When ErZnAsO (P4/nmm) is calculated with r²SCAN, the Er root mean square displacement (1D RMSD) at 298 K is 0.078 Å, the Zn root mean square displacement (1D RMSD) at 298 K is 0.107 Å, the As root mean square displacement (1D RMSD) at 298 K is 0.095 Å and the O root mean square displacement (1D RMSD) at 298 K is 0.080 Å.
We ran r²SCAN on TiCoP (Pnma) and found that its Ti root mean square displacement (1D RMSD) at 0 K is 0.038 Å, its Co root mean square displacement (1D RMSD) at 0 K is 0.036 Å and its P root mean square displacement (1D RMSD) at 0 K is 0.041 Å.